HSE gives the Sc$_{\mathrm{Al}}$–Zr$_{\mathrm{Al}}$ pair in AlN (charge -1, spin 1, about Cs symmetry, nucleus: Sc with 4 N at 2.07 to 2.13 Å, part of the defect, 2.79 Å from the atom with the most spin) (remark: transition-metal guests' couplings missed their lab check; the orbital term is left out, and may be large) a ⁴⁵Sc hyperfine tensor eigenvalue closest to zero of -3.72 MHz, a scandium-45 principal hyperfine parameter of second-largest magnitude of -10.5 MHz, a ⁴⁵Sc A-tensor principal component of largest magnitude of 14.6 MHz and a core spin-polarisation part of the isotropic HFCC of scandium-45 of -28.9 MHz.
HSE predicts that the Sc$_{\mathrm{Hf}}$–Sr$_{\mathrm{Hf}}$ pair in ordered Hf$_{0.5}$Zr$_{0.5}$O$_{2}$ (Pc, monoclinic) (polar orthorhombic phase, Hf and Zr in alternate (001) planes, charge 0, spin 1/2, about C1 symmetry, nucleus: Sc with 7 O at 2.02 to 2.27 Å, part of the defect, 3.75 Å from the atom with the most spin) (remark: transition-metal guests' couplings missed their lab check; a lower, rearranged state exists) has a ⁴⁵Sc hyperfine tensor eigenvalue closest to zero of -0.25 MHz, a scandium-45 principal hyperfine parameter of second-largest magnitude of -0.31 MHz, a ⁴⁵Sc A-tensor principal component of largest magnitude of 0.51 MHz and a core spin-polarisation part of the isotropic HFCC of scandium-45 of 0.00 MHz.